Simulation summary

- A15 Ta3Au [Pm-3n], substitutional Ge impurity at the Au site, 1 of 8 replaced: DFT (PBEsol) substitution energy E_sub -0.8 eV
- BaPbTa2O6 (barium lead tantalum oxide) [Cmmm]: DFT (PBEsol) DOS within ~0.4 eV of E_F 0.341 states/eV per atom
- CsLiI2 (cesium lithium iodide) [Immm], (001) face, 8.6 Å thick layer: hybrid DFT (HSE06) calculated direct band gap 4.483 eV
- Ag2In2S3Te [C2], As substituting for Te, 12.5% As: hybrid DFT (HSE06) calculated largest spacing between adjacent energy levels near the Fermi level 0.808 eV, calculated HOMO-LUMO energy gap ΔE_HL 0.808 eV, total spin moment m_s of the cell 1 μB, largest on-site spin moment 0.380 μB